Calculated properties

a shorted capacitor of wurtzite Al0.67Sc0.33N (0001) between Mo(110) electrodes (8 cation planes thick, ordered alloy with zigzag chains of the rarer cation, bcc Mo strained to fit the film, single domain, with Mg in place of all the outermost cations at its top interface, polarized toward the top interface, planes counted from the interface that the polarization points away from) was studied in r²SCAN+rVV10 (remark: not checked against measurements; an interface reacted), where its DOS at the Fermi level in cation layer 1 equals 0.044 per eV per cation, its DOS at the Fermi level in cation layer 2 equals 0.0049 per eV per cation, its DOS at the Fermi level in cation layer 3 equals 0.00072 per eV per cation, its DOS at the Fermi level in cation layer 4 equals 0.00014 per eV per cation, its DOS at the Fermi level in cation layer 5 equals 0.00053 per eV per cation and its DOS at the Fermi level in cation layer 6 equals 0.0014 per eV per cation.